Simulation summary

When Ge3Hf in #63 is calculated with DFT (PBEsol), the cell volume per atom is 18 Å^3/atom.
When cubic Sn3Y is calculated with WC, the cell volume per atom is 25 Å^3/atom.